First-principles data

Within r2SCAN, a hydrogen interstitial paired with fluorine on the oxygen site in alpha-tin monoxide (charge 0, atom: F with 2 Sn at 2.15 Å and 2 O at 2.78 Å, part of the defect) is found to have a Bader charge of F (ground state) of -0.83 e. Within r2SCAN, F trapped at a vacancy of C in Ta2AlC in P63/mmc (F next to 3 Ta and 3 Al) is found to have a Bader charge of F of -0.92 e and a Bader volume of F of 8.8 Å³. An F atom (in ClF, which has no bond to the surface; bonded to Cl) of reacted ClF3 (split into ClF2 (on La) and F (on La)) on hydroxylated hexagonal La2O3(0001) (10.0 OH/nm²) (at a coverage of 0.83/nm²) was studied in r²SCAN on r²SCAN+rVV10 geometries (remark: one of several forms of this termination; the surface is metastable, as it has a lower form; other products may be lower), where its Bader charge of F (ground state) equals -0.50 e. A fluorine interstitial in dimolybdenum carbide in Pbcn (lowest-energy site, F coordinated by 3 Mo and 1 C) was studied in r2SCAN, where its Bader charge of F equals -0.80 e and its Bader volume of F equals 8.6 Å³. A fluorine interstitial paired with titanium on the zirconium site in monoclinic zirconia in P2_1/c (charge -1, atom: F with 3 Zr at 2.22 to 2.34 Å and 6 O at 2.29 to 2.63 Å, part of the defect) was studied in r2SCAN, where its Bader charge of F (ground state) equals -0.80 e. Within r2SCAN, hafnium on the aluminum site paired with fluorine on the oxygen site in alpha-alumina (charge -2, atom: F with 2 Al at 1.82 to 1.93 Å, 5 O at 2.16 to 2.36 Å and 1 Hf at 2.18 Å, part of the defect) is found to have a Bader charge of F (ground state) of -0.92 e. Within r²SCAN on r²SCAN+rVV10 geometries, an F atom (in F4HMoO; bonded to Mo; accepting an H bond from O; one of 4 alike) of the adsorbed product of the step O-MoF5* + H2O → O-MoF4(OH)* + HF (earlier: MoF6 binds at O-H and loses F as HF) on amorphous InGaZnO4 surface at a coverage of 6.9 OH per nm² (at a coverage of 0.86/nm²) (remark: one small patch, and a learned potential made the glass; the surface is metastable, as it has a lower form; the product may have lower forms) is found to have a Bader charge of F (ground state) of -0.61 e, a Bader charge of F (with the core hole, counting its charge) of 0.03 e, an adsorbate's gain of Bader electrons with the core hole (which overstates the charge transfer) of 0.32 and a range of the initial-state F 1s shifts over the like atoms (highest less lowest) of 0.27 eV. An F atom (in ClF2; bonded to Cl; F-Cl 1.71 Å) of reacted ClF3 (split into ClF2 (on O) and F (on Hf)) on fluorinated monoclinic HfO2(001), with 7.6 bridging F per nm² (coverage 0.95 per nm²) was studied in r²SCAN on r²SCAN+rVV10 geometries (remark: one of several forms of this termination; the surface is metastable, as it has a lower form; other products may be lower), where its Bader charge of F (ground state) equals -0.45 e, its Bader charge of F (with the core hole, counting its charge) equals 0.10 e and its adsorbate's gain of Bader electrons with the core hole (which overstates the charge transfer) equals 0.39. Fluorine trapped by the boron vacancy in tantalum diboride in P6/mmm (nearest neighbors of F: 1 B) was studied in r2SCAN (remark: the real crystal is probably full of vacancies, unlike this ideal one), where its Bader charge of F equals -0.94 e and its Bader volume of F equals 7.8 Å³. Fluorine hopping between interstitial positions in tantalum hemicarbide in P-3m1 ((001) in-plane diffusion, highest-lying saddle configuration, fluorine neighboured by 3 Ta and 1 C) was studied in r2SCAN, where its Bader charge of F equals -0.86 e and its Bader volume of F equals 7.9 Å³. Within r2SCAN, germanium on the silicon site paired with fluorine on the carbon site in 4H-silicon carbide (4H polytype, charge -1, on the C site with 4 Si at 1.88 to 1.90 Å and the Si site with 4 C at 1.88 to 1.89 Å, atom: F with 1 Si at 1.64 Å, part of the defect) is found to have a Bader charge of F (ground state) of -0.94 e. An F atom (in FN; bonded to N) of reacted NF3 (split into FN (on Ge and Si), F (on Si) and F (on Ge)) on bare Si0.5Ge0.5(100), with buckled dimers (p(2×2)) (coverage 0.82 per nm²) was studied in r²SCAN on r²SCAN+rVV10 geometries (remark: one random arrangement of the alloy; other products may be lower), where its Bader charge of F (ground state) equals -0.39 e. Interstitial F in HfC in Fm-3m (most stable site, F takes a site of C and pushes that atom out, F next to 6 Hf and 1 C, host C displaced off the lattice sites) was studied in r2SCAN, where its Bader charge of F equals -0.87 e and its Bader volume of F equals 10.1 Å³. A single F atom in the ruthenium vacancy (V_Ru), shifted away from the vacancy centre, in Ru in P6₃/mmc, No. 194 (supercell with 96 lattice sites) was studied in r2SCAN, where its Bader charge of F equals -0.68 e, its shortest F-Ru distance equals 2.15 Å, its displacement of F off the lattice site equals 0.73 Å, its coordination number of F equals 3, its relaxation volume equals 0.2 Å³ and its lowest principal value of the elastic dipole tensor equals -1.3 eV. Within r2SCAN, fluorine hopping between interstitial positions in niobium in Im-3m (at the top of the highest barrier on the 3D diffusion pathway, 4 Nb neighboring F) is found to have a Bader charge of F of -0.86 e and a Bader volume of F of 8.5 Å³. An F atom (bonded to W, and to Al of the surface; one of 3 alike) of intact adsorbed WF6 on clean (111) surface of aluminum (at a coverage of 0.91/nm²) was studied in r²SCAN on r²SCAN+rVV10 geometries (remark: partly dissociated, with a bond stretched by over 18%; at best metastable, as a reacted form is lower), where its Bader charge of F (ground state) equals -0.86 e, its Bader charge of F (with the core hole, counting its charge) equals -0.12 e, its adsorbate's gain of Bader electrons with the core hole (which overstates the charge transfer) equals 0.58 and its range of the initial-state F 1s shifts over the like atoms (highest less lowest) equals 0.60 eV. A surface F atom (bonded to Si of the adsorbate; level with the adsorbate-free surface's top heavy atom) beside reacted SiMe3Cl (split into C3H9Si (on F) and Cl (on Zn)) on fluorinated w-ZnO(10-10), 11.9 F nm⁻² (at a coverage of 0.75/nm²) was studied in r²SCAN on r²SCAN+rVV10 geometries (remark: the surface is metastable, as it has a lower form; other products may be lower), where its Bader charge of F (ground state) equals -0.87 e and its Bader charge of F (with the core hole, counting its charge) equals -0.07 e. Within r2SCAN, an added F atom (bonded to 5 Ti at 2.06 to 2.52 Å; 1.6 Å into the electrode from the electrode's outer plane that the polarization points towards) at interstitial F (1.6 Å into the electrode from the electrode's outer plane that the polarization points towards) in a stack of orthorhombic Hf0.5Zr0.5O2 between TiN(111) electrodes with 5.6 more O per nm² (remark: one small model of the interface; the oxide has a head-to-head domain wall; includes a wider rearrangement of the stack; atoms move off their sites; the defect has rebonded away from its first site) is found to have a Bader charge of F (ground state) of -0.87 e. An F atom (bonded to Pt of the surface) of adsorbed atomic F on clean (111) surface of platinum (at a coverage of 0.94/nm²) was studied in r²SCAN on r²SCAN+rVV10 geometries, where its Bader charge of F (ground state) equals -0.55 e, its Bader charge of F (with the core hole, counting its charge) equals 0.01 e and its adsorbate's gain of Bader electrons with the core hole (which overstates the charge transfer) equals 0.44. Within r²SCAN on r²SCAN+rVV10 geometries, a surface F atom (bonded to Al; accepting an H bond from S; level with the adsorbate-free surface's top heavy atom; one of 5 alike) beside intact adsorbed EtSH on AlN(0001), with three F for every four top Al atoms (coverage 1.00 per nm²) (remark: the slab has an unscreened polarization field; a bond of the surface opens) is found to have a Bader charge of F (ground state) of -0.84 e, a Bader charge of F (with the core hole, counting its charge) of -0.02 e and a range of the initial-state F 1s shifts over the like atoms (highest less lowest) of 0.54 eV.